clean Au(111), surface Au atom (bonded to 9 Au, and to C of the adsorbate; 0.2 Å above the adsorbate-free surface's top heavy atom) beside the adsorbed product of the step AlMe3 → AlMe2* + Me*, adsorbate coverage of 0.86 per nm² | r2SCAN+rVV10 (remark: the real surface's full reconstruction is left out; the product may have lower forms) | d_min(Au–Au): 2.92 angstrom | longest Au–Au bond length: 3.02 angstrom | substrate–adsorbate bond distance d(Au–C): 2.11 angstrom